* (101) surface of α-cristobalite SiO2 with 4.9 Q³ silanols/nm², band of the O-H stretch of hydrogen-bonded OH bonded to Si (one mode per cell) at the reacting site after the step Ta-O-H* + HfCl4 → Ta-O-HfCl3* + HCl (earlier: TaCl5 binds at O-H and loses Cl as HCl, then H2O replaces the grafted group's Cl with OH, releasing HCl (four times)), 1.6 nm² cell: r2SCAN+rVV10 (remark: such values missed their lab check in r2SCAN+rVV10; the product may have lower forms; rough for a hydrogen-bonded group) anharmonic wavenumber (Morse estimate) 3248 cm-1
* cubic GaAs, nitrogen-sulfur pair (N_As–S_As), charge 0, spin 1/2, about Cs symmetry, nucleus: Ga with 4 As at 2.45 to 2.47 Å, 7.57 Å from the atom with the most spin: DD-PBE0 on HSE06 geometries (remark: this charge is never the stable one; probably depends on the cell's size) net spin on the atom (in its Voronoi cell) 0.013 electrons
* hexagonal GaN, iron in an interstitial position (Fe_i), net spin 5 μB at charge +3 and 4 μB at charge +2: DD-r2SCAN (remark: such values missed their lab check) relaxation energy (charge +3, from the geometry of charge +2) 0.56 eV, Huang Rhys factor (charge +3, from the geometry of charge +2) 14, effective phonon energy (charge +3, along the +3/+2 configuration coordinate) 33 meV, relaxation energy (charge +2, from the geometry of charge +3) 0.54 eV, Huang Rhys factor (charge +2, from the geometry of charge +3) 13, effective phonon energy (charge +2, along the +3/+2 configuration coordinate) 33 meV
* *HCHO → *HCO + *H on CH3*-precovered Ru(0001), 5.9 CH3* nm⁻², 1.02 nm² cell: harmonic transition-state theory on RPBE//rev-vdW-DF2 (remark: an adsorbed state may be short-lived) log10 of the backward rate constant in s⁻¹ (300 °C, per site at unit coverages) 5.1
* first transition state in the aqueous cleavage of the Si-N bond of Si(NH2)2(OH)-NH2 (a cluster model of silicon nitride) by two HF, 3 further explicit waters, etchant at 1 mol/L, its parts already together, associative path; at this point: Si-F forms: B3LYP-D4/C-PCM Si-N distance (bond to the leaving group) 1.846 Å, magnitude of the imaginary frequency 100 cm-1, Si-F distance (forming bond) 2.560 Å, angle between the forming bond and the bond to the leaving group 175 degrees
* bare Ta(110) substrate, ordered monolayer of the carboxylic acid C12H24O2 (R-COOH → RCOO* + ½ H2, R = undecyl), 4.35 molecules per nm², 1 per cell: optB88-vdW on rev-vdW-DF2 geometries (remark: not checked against measurements; noisy by about 0.05 eV) work function of the uncoated surface 4.99 eV
* bond cleavage in H2O* to yield OH* and H* on Ir(111) with an acetylacetonate adlayer of 3.1 ligands nm⁻², 1.61 nm² cell, acac: acetylacetonate: harmonic transition-state theory on rev-vdW-DF2 (remark: this method missed its lab check on clean surfaces' barriers; the layer rearranges into a lower form than its reference; the layer has a lower arrangement that the search missed; the barrier may be too high, as the path starts above the reactants' lowest state; counts from the reactant's rearranged layer; the top may be too high, as its layer is in a higher form than the reactant's; the search may have missed a lower arrangement of the layer) log10 of the forward rate constant in s⁻¹ (200 °C) 4.1, log10 of the forward rate constant in s⁻¹ (300 °C) 5.7, log10 of the forward rate constant in s⁻¹ (400 °C) 6.8
* amorphous indium gallium oxide with an atomic In:Ga ratio of 1:2, O atom (neighbours Ga at 1.75 Å (which has 3 O), In at 2.15 Å (5 O), In at 2.26 Å (7 O); 2.79 Å from the defect) at an O vacancy (charge +2; the missing O was bonded to 2 Ga; nearest metals Ga at 2.2 Å, Ga at 2.7 Å, Ga at 2.9 Å, In at 3.4 Å and In at 3.5 Å): LAK with a full core hole on r2SCAN geometries (remark: such values missed their lab check; a learned potential made the glass) shift of the onset of the O K-edge absorption (relative to the same atom without the defect) -1.14 eV, shift of the centroid of the O K-edge absorption (relative to the same atom without the defect) -0.23 eV
* IrAl [Pm-3m, cubic], random distribution of Ti on the Al sublattice, 6.1 per 100 lattice sites, or 12% of the Al sites, atoms at rest, averaged over directions: LDA + Kubo-Greenwood on PBEsol geometries (remark: over 15% unsure, as the sampled cells differ; spin-orbit coupling, which is left out, would probably raise it; a cell changed shape, which a film might not allow) residual resistivity 71.3 μΩ cm, residual resistivity per defect concentration 12 μΩ cm per % of sites
* zinc-blende ZnS [F-43m], Sb on Zn's site: r2SCAN with HSE06 band edges zero phonon line (hole capture at charge 0) 2.20 eV, relaxation energy (hole capture at charge 0) 0.61 eV, mean phonon energy (hole capture at charge 0) 23 meV, lower bound on the Huang Rhys factor (hole capture at charge 0) 26.4, classical barrier to nonradiative capture (hole capture at charge 0) 1.05 eV, emission width at 300 K (hole capture at charge 0) 0.43 eV
* amorphous mixed oxide of indium, gallium and zinc in the atomic proportions 1:3:6, Zn atom (bonded to 4 O; 3.39 Å from the defect) (the higher in shift of 2 such) at an O vacancy holding one H (charge -1; as H on metal; the missing O was bonded to 1 Ga and 2 Zn; nearest metals Ga at 1.8 Å, Zn at 1.9 Å, Zn at 2.5 Å, Ga at 2.9 Å and Zn at 3.4 Å): DFT-r2SCAN (remark: not checked against measurements; a learned potential made the glass; it may ionize in a larger cell; metals trap two of the electrons, and in HSE06 such forms are almost never as stable as charge +1; without the cell's charged background, about 0.2 eV higher per unit of positive charge; with the core hole its sign may differ) initial-state Zn 1s binding-energy shift (relative to its element's mean in the defect-free film) 0.44 eV, initial-state Zn 1s binding-energy shift (relative to the same atom without the defect) 0.15 eV
* elementary step CHCHCHCHC* → CCHCHCHC* + H* on the Al/Cu-terminated θ-CuAl2(101) surface: rev-vdW-DF2 (remark: the surface itself rearranges) C-H distance in the transition state (breaking bond) 1.65 Å, magnitude of the transition state's imaginary frequency (rigid slab) 1029 cm-1, net Bader charge on the adsorbate in the transition state -3.34 e, zero-point correction to the forward barrier -0.17 eV
* tetragonal SrTiO3 [I4/mcm], Mg on Ti's site next to interstitial H, charge 0, spin 1/2, about C1 symmetry, nucleus: O with 1 Ti at 2.02 Å, 1 Mg at 2.05 Å and 3 Sr at 2.77 to 2.81 Å, with the most spin: r2SCAN on HSE06 geometries (remark: this charge is never the stable one; some of the distortion may be the host's own) quadrupole coupling eQVzz/h of ¹⁷O -10.6 MHz, net spin on the atom (in its Voronoi cell) 0.601 electrons
* amorphous gallium zinc oxide with an atomic Ga:Zn ratio of 5:1, Ga atom (with a share of the trapped electrons; neighbours O at 1.86 and 1.98 Å; H at 1.63 Å; nearest metal Ga at 2.56 Å; 1.62 Å from the defect) at an O vacancy with one H 2.9 Å away (charge -1; as H on metal; the missing O was bonded to 3 Ga; the metals nearest to the vacant site are Ga at 1.5 Å, Ga at 1.6 Å, Ga at 2.1 Å, Ga at 3.1 Å and Ga at 3.5 Å): LAK ΔSCF on r2SCAN geometries (remark: not checked against measurements; a learned potential made the glass; metals trap two of the electrons; without the cell's charged background, about 0.2 eV higher per unit of positive charge) core-level Ga 2p binding-energy shift (relative to its element's mean in the defect-free film) -0.62 eV
* monoclinic-phase HfO2(010) capacitor with Mo(110) electrodes and 5.6 excess O atoms per nm², O atom (bonded to 3 Hf at 2.07 to 2.13 Å; 2.3 Å from the defect's centre; 3.7 Å into the monoclinic HfO2(010) from the electrode's outer plane) at an O vacancy (1.7 Å into the monoclinic HfO2(010) from the electrode's outer plane) in a stack: LAK ΔSCF on r2SCAN geometries (remark: atoms' shifts narrowly missed their lab check; one small model of the interface) core-level O 1s binding-energy shift (relative to the same atom without the defect) 0.15 eV
* a-Ta30Si45C25, melt-quenched: r2SCAN on PBEsol geometries (remark: some light atoms bonded to each other; not fully relaxed; a learned potential made the glass) rough share of the projected density of states at the Fermi level (on Ta) 73 %, rough share of the projected density of states at the Fermi level (on Si) 17 %, rough share of the projected density of states at the Fermi level (on C) 10 %